| crystal | symmetry | functional | g(EF) [per eV per atom] |
|---|---|---|---|
| SrNi5B2 | Immm | r²SCAN | 0.37 |